Computed values

EuAu₃In₃ in #59 by r²SCAN => mean Bader charge (Eu) 1.43 e, mean Bader charge (Au) -0.97 e, mean Bader charge (In) 0.50 e
BaPd₂Si₂ in #15 by r²SCAN => mean Bader charge (Ba) 1.32 e, mean Bader charge (Pd) -0.97 e, mean Bader charge (Si) 0.31 e
C₁₃H₁₄BrCuN₃O₆ in #2 by r2SCAN+rVV10 => mean Bader charge (N) -0.57 e, mean Bader charge (H) 0.25 e, mean Bader charge (Cu) 1.16 e, mean Bader charge (C) 0.20 e, mean Bader charge (O) -0.91 e, mean Bader charge (Br) -0.09 e
ordered Mg₀.₅Cd₀.₅Se in #122 by r2SCAN+rVV10 => mean Bader charge (Mg) 1.65 e, mean Bader charge (Cd) 0.82 e, mean Bader charge (Se) -1.23 e
Li₃Co₃MnO₈ in #12 by r2SCAN+U => mean Bader charge (Li) 0.91 e, mean Bader charge (Co) 1.47 e, mean Bader charge (Mn) 1.99 e, mean Bader charge (O) -1.14 e
Ba₂Au₄Ga₃Ge in #115 by r²SCAN => mean Bader charge (Ba) 1.32 e, mean Bader charge (Au) -0.93 e, mean Bader charge (Ga) 0.35 e, mean Bader charge (Ge) 0.03 e
MnRuRhZn in F-43m by r²SCAN => mean Bader charge (Mn) 0.79 e, mean Bader charge (Ru) -0.46 e, mean Bader charge (Rh) -0.66 e, mean Bader charge (Zn) 0.33 e
W₄Mo₃ in #12 by r²SCAN => mean Bader charge (W) -0.08 e, mean Bader charge (Mo) 0.10 e
CoRh₂Zn in #225 by r²SCAN => mean Bader charge (Co) 0.51 e, mean Bader charge (Rh) -0.46 e, mean Bader charge (Zn) 0.41 e
Bi₂Te₂S in #11 by r2SCAN+rVV10 => mean Bader charge (Bi) 0.98 e, mean Bader charge (Te) -0.57 e, mean Bader charge (S) -0.82 e
K₃H₅P₄O₁₄ in #15 by r²SCAN => mean Bader charge (K) 0.90 e, mean Bader charge (H) 0.67 e, mean Bader charge (P) 3.86 e, mean Bader charge (O) -1.53 e
V₁₂PdPt₃ in #47 by r²SCAN => mean Bader charge (V) 0.73 e, mean Bader charge (Pd) -1.84 e, mean Bader charge (Pt) -2.31 e